First-principles data

gas-phase ion-pair formation e⁻ + IrCp(CO)(PF3) → Ir(CO)(PF3)⁺ + Cp⁻ + e⁻ by PBE0-D3(BJ)//ωB97X-D3(BJ) (remark: not checked against measurements) => thermodynamic threshold energy at 0 K 10.67 eV
tetragonal (P42/nmc) HfO2 with Ti on 12.5% of the cation sites, clamped to the polar phase's (111) plane at 0% biaxial strain, in its own lowest orientation, one quasi-random Hf28Ti4O64 cell by r²SCAN+rVV10 (remark: the tetragonal cell is distorted, and is tetragonal only on average) => Ti effective coordination number 4.7, mean bond distance of Ti to its bonded neighbours 1.906 Å, Hf effective coordination number 6.5, mean bond distance of Hf to its bonded neighbours 2.124 Å, O effective coordination number 3.1, mean bond distance of O to its bonded neighbours 2.093 Å
extra O atom at an interstitial site near the amorphous HfO2/amorphous SiO2 interface, a-SiO2, distance to interface 2 = 0.7 Å, q = 0: bonds to 1 Hf + 1 Si, q = -2: bonds to 2 Hf + 1 Si by HSE06 (remark: one site in one model; a metastable level; its depth differs with its charge; this method missed its lab check) => Et − Ev (-1/-2), a-HfO2 1.63 eV, EC − Et (-1/-2, a-HfO2) 3.92 eV, Et − Ev (-1/-2), a-SiO2 2.11 eV, EC − Et (-1/-2, a-SiO2) 5.37 eV
interstitial Li in amorphous Si4O5N2, Fermi energy at midgap by r2SCAN (remark: not checked against measurements; a learned potential made the glass) => energetically favoured charge state 1 e
breakup of the free NiI(NH2)⁻ ion into separated NiI and NH2⁻ fragments by ωB97M-V//ωB97X-D3(BJ) (remark: not checked against measurements) => E_diss at 0 K 4.34 eV
the gas-phase reaction TaO(OiPr)3 → TaO(OiPr)2 + OiPr by a collision-limit estimate on ωB97M(2)//PBE0-D3(BJ) (remark: not checked against measurements) => log10 k∞ (s⁻¹), upper bound, 200 °C -33.4, log10 k∞ (s⁻¹), upper bound, 300 °C -23.8, log10 k∞ (s⁻¹), upper bound, 400 °C -17.1
Ni(EtCp)2 adsorbed on Al/Ni-terminated NiAl(110) by rev-vdW-DF2 (remark: this method missed its lab check) => Ead (negative = bound) -1.04 eV, E_f [reference phases: Ni(s), CH4(g), H2(g)] 14.08 eV
gas-phase dissociation MoO2Cl(NMe2)⁻ → MoO2(NMe2) + Cl⁻ by ωB97M-V//ωB97X-D3(BJ) (remark: not checked against measurements) => E_diss at 0 K 2.46 eV
HfPdGa (P-62c), at the r2SCAN equilibrium geometry by PBEsol => Sharvin conductance per unit area through the (0001) plane 0.320 ×10¹⁵ S/m², Sharvin conductance per unit area through the (10-10) plane 0.100 ×10¹⁵ S/m², Sharvin conductance per unit area through the (11-20) plane 0.104 ×10¹⁵ S/m², Sharvin conductance per unit area through the (10-11) plane 0.227 ×10¹⁵ S/m²
the Σ5 (110)/(7-10)[001] asymmetric tilt grain boundary in diamond-cubic Si by r2SCAN (remark: not checked against measurements) => separation work 2.82 J/m²
surface step MoO2(C2H5)I* + H* → MoO2I* + C2H6* on the (110) face of molybdenum by optB88-vdW//rev-vdW-DF2 (remark: this method puts whole depositions too far uphill; a bond is so stretched that an adsorbate may be little more than its pieces) => reaction energy for separately adsorbed reactants and products 0.15 eV
the gas-phase reaction HfCpCl3 + cyclo[NHSiH2NHSiH2] → Hf(NHSiH2NHSiH2(cyclo[CHCHCHCHCH]))Cl3, second reactant: a molecular model of a silazane ring of two Si; surface modeled: silicon nitride by ωB97M-V//ωB97X-D3(BJ) (remark: another of the model's groups binds in the highest saddle, which may lie too low) => Eckart tunnelling factor κ at 100 °C for the highest TS 1, Eckart tunnelling factor κ at 200 °C for the highest TS 1, Eckart tunnelling factor κ at 300 °C for the highest TS 1, Eckart tunnelling factor κ at 400 °C for the highest TS 1
the gas-phase reaction MoOF4 → MoOF3 + F by optB88-vdW//PBE0-D3(BJ) => reaction enthalpy at 298 K 486.8 kJ mol⁻¹
SiF2(ads) on surface-fluorinated α-phase Al2O3(0001) with 15.3 bridging F per 100 Å², adsorbed as the whole molecule, 0.73 per square nanometre by r²SCAN+rVV10 => closest-contact distance between adsorbate Si and surface F atoms not bonded to each other 3.19 Å, maximum change in Si–F bond length upon adsorption 0.003 Å
O2 molecule at an interstitial site in amorphous InGaZnO with an In:Ga:Zn ratio of 2:1:3, at a site beside a void where it rests at charge 0 as a triplet O2 molecule, with O bonded to Zn at 2.32 Å, and O bonded to Zn at 2.35 Å by HSE06 (remark: a learned potential made the glass; not checked against measurements, and a related check on crystals missed; one site in one model; includes a lasting rearrangement of the glass) => correlation energy U including structural relaxation 0.04 eV
cubic BAs (F-43m), Fe on B's site, neutral, 1 unpaired electron by r²SCAN + T-matrix and Boltzmann transport (remark: this method missed its lab check; leaves out scattering by the defect's spin or reorientation; rough, as it's largely extrapolated to long waves; rough, as its spin state depends on the k-points) => lattice part of the thermal conductivity at 300 K with 1 × 10²¹ defects per cm³ 14.3 W/(m·K)
Y substituting for Hf at the 180° domain wall on (110) in ferroelectric orthorhombic (Pca2_1) Hf0.5Zr0.5O2, with the tetragonal pattern reversed and the polar layers in register, cations ordered in planes that alternate along c, charge -1, defect at (0.5, 0.5, 0) of the non-polar parent's cell, one defect per 74 Å² of wall by HSE06 on r²SCAN+rVV10 geometries (remark: not checked against measurements; uncorrected for its images' field, which can attract the wall) => defect–domain-wall binding energy (positive = attractive) 0.091 eV, abs(ΔE) between the two domains 0.000 eV
bond scission in a free Nb(NH2)2 molecule to form Nb(NH2) and NH2 by B2GP-PLYP-D3(BJ)//ωB97X-D3(BJ) (remark: not checked against measurements) => BDE at 0 K 4.07 eV
a-InGaZnO (In:Ga:Zn = 4:1:1), O atom (bonded to 2 In and 1 Ga; 3.20 Å from the defect) at interstitial H (charge -1; as H on metal; nearest metals In at 1.9 Å, In at 2.0 Å, Ga at 2.8 Å, In at 3.0 Å and In at 3.1 Å) by r2SCAN (remark: not checked against measurements; a learned potential made the glass; usually not the lowest form at this charge; without the cell's charged background, about 0.2 eV higher per unit of positive charge; with the core hole its sign may differ) => ΔEB(O 1s, initial state) with respect to the pristine-film O average 0.01 eV, O 1s binding energy shift in the initial-state approximation, relative to the same atom without the defect -0.01 eV
a-InGaZnO (In:Ga:Zn = 5:1:6), Zn atom (neighbours O at 1.90, 1.91 and 1.95 Å; H at 1.69 Å; nearest metal Zn at 2.96 Å; 1.69 Å from the defect) at an O vacancy holding one H (charge +1; as H on metal; the missing O was bonded to 2 In and 2 Zn; nearest metals Zn at 1.9 Å, In at 2.0 Å, In at 2.2 Å, Zn at 2.4 Å and Zn at 3.0 Å) by HSE06 ΔSCF on r²SCAN geometries (remark: not checked against measurements; a learned potential made the glass; without the cell's charged background, about 0.2 eV higher per unit of positive charge) => zinc 2p core-level binding energy minus its mean value in the film without defects 0.37 eV
gaseous Ga(OH)2⁺, singlet, cation of: dihydroxogallium by ωB97X-D3(BJ) => centre-to-ligand Ga–O distance 1.697 Å, O–Ga–O angle 171 degrees
ring-opening step cyclo[C(C)CCHCHCH]* -> CCHCHCHCC* on the Rh(111) surface by r²SCAN+rVV10//rev-vdW-DF2 (remark: not checked against measurements; the slab's lower magnetic state isn't used) => reaction energy for separately adsorbed reactants and products -0.42 eV
Ag (elemental silver) (Fm-3m), under (001)[100] shear, all other stress components relaxed by PBEsol => τ_true(γ = 1.4%) 0.71 GPa, τ_true(γ = 3.5%) 1.73 GPa, τ_true(γ = 7%) 3.13 GPa, τ_true(γ = 8.8%) 3.50 GPa, τ_true(γ = 10.5%) 3.67 GPa, τ_true(γ = 12.2%) 3.58 GPa
hydroxylated (0001) slab of wurtzite ZnO (bridging OH: 5.6 nm⁻²), surface O atom (bonded to H and 2 Zn; accepting an H bond from O; 0.1 Å above the adsorbate-free surface's top heavy atom) beside reacted EtOH (split into C2H5O (on Zn) and H (on O)), θ = 0.92 nm⁻² by HSE06 ΔSCF on r²SCAN+rVV10 geometries (remark: the slab has an unscreened polarization field; the slab's own field lowers the top's lines by roughly 0.2 eV against the substrate's; other products may be lower) => BE(O 1s) relative to E_vac of the surface prior to adsorption (single-line experimental calibration) 534.64 eV, EB(O 1s) − EB(substrate O 1s) 1.53 eV
transition state of the second step of aqueous silicon–nitrogen bond cleavage by H2PO4⁻ in the silicon nitride model compound Si(NH2)2(OH)–NHSiH3, 3 further explicit waters, etchant at 1 mol/L, associative path; at this point: H transfer by B3LYP-D4/C-PCM => length of the Si–N bond to the leaving group 1.872 Å, imaginary frequency magnitude 874 cm⁻¹
reaction TiCpCl2* → TiCl2* + (Cp)* on Al-terminated Al3Ti(110) by harmonic transition-state theory on rev-vdW-DF2 (remark: this method missed its lab check on barriers; DFT didn't follow the whole path; an earlier saddle may be higher) => 200 °C forward rate constant, log10(k/s⁻¹) -0.5, 300 °C forward rate constant, log10(k/s⁻¹) 2.1, 400 °C forward rate constant, log10(k/s⁻¹) 3.8, 300 °C reverse rate constant per site at unit coverages, log10(k/s⁻¹) 7.3
one added water molecule (whole or as two hydroxyls) in amorphous In-Ga oxide (In:Ga = 1:2), at a site beside a void where it rests at charge 0 as two hydroxyls, with O bonded to Ga at 1.85 Å, Ga at 1.87 Å, and O bonded to In at 2.18 Å, In at 2.22 Å, Ga at 2.25 Å by DD-PBE0 (remark: a learned potential made the glass; not checked against measurements, and a related check on crystals missed; one site in one model) => energy difference ΔE (two hydroxyls minus intact molecule) -0.45 eV
amorphous SiBCN network in which 8% of the atoms are hydrogen (simulation cell Si28B24N54C8H10), one H2 molecule by transition-state theory on r²SCAN on r²SCAN+rVV10 geometries (remark: not checked against measurements; the glass is a bond-switching model; for the intact gas, which may also react with the glass; uncertain by an order of magnitude or more; a real film may be far more permeable) => base-10 logarithm of the dilute-gas permeability P in mol/(m s Pa) at 25 °C, median across 5 cells -22.4, base-10 logarithm of the dilute-gas permeability P in mol/(m s Pa) at 200 °C, median across 5 cells -18.9, base-10 logarithm of the dilute-gas permeability P in mol/(m s Pa) at 400 °C, median across 5 cells -17.2
Al-doped rutile TiO2 with 2 Al replacing Ti and 1 O vacancy per 8 formula units, film orientation: (100), biaxial strain: -2%, configuration: lowest-energy found, space group: P1, axes: ideal rutile, single domain, T: 0 K, strain fixed by LDA (remark: the same calculation in r2SCAN+rVV10 missed its lab check; r2SCAN+rVV10 missed a lab check of how strain shifts anatase's soft mode; undoped rutile TiO2 comes out much too soft) => change in out-of-plane polarization from 0 to 1 MV/cm, for the softer sign of the field 3.22 μC/cm2, energy density ∫E dP on charging to 1 MV/cm in the softer of the two out-of-plane directions 1.66 J/cm³
gas-phase dissociative ionization e⁻ + ZnEt2(OMe2) → ZnEt2⁺ + Me2O + 2 e⁻ by ωB97M-V//ωB97X-D3(BJ) (remark: not checked against measurements) => thermodynamic threshold energy at 0 K 8.49 eV
CoSi2 (cobalt disilicide) (Fm-3m), Cr interstitial by r²SCAN + defect scattering theory (remark: not checked against measurements; the functionals differ widely) => residual resistivity increase per at.% of defects, dilute limit 6.14 μΩ cm per at.%
InP(110) (clean surface), surface In atom (bonded to 3 P, and to O of the adsorbate; 0.5 Å below the adsorbate-free surface's top heavy atom) beside intact adsorbed MeOH, θ = 0.68 nm⁻² by PBEsol ΔSCF on r²SCAN+rVV10 geometries (remark: its lab check passed, but had no case like this; its calibration, in a metal, may not carry over) => BE(In 3d5/2) relative to E_vac of the surface prior to adsorption (single-line experimental calibration) 449.23 eV